First-principles data

When niobium substituting for hafnium paired with indium substituting for hafnium in monoclinic HfO₂ (charge-state-specific ground-state geometry) is calculated with HSE06 (remark: not checked against measurements), the relaxation volume of the defect with charge -1, electron chemical potential at the VBM is 2.1 Å^3 and the relaxation volume for q = -1, E_F at the CBM is 2.1 Å^3.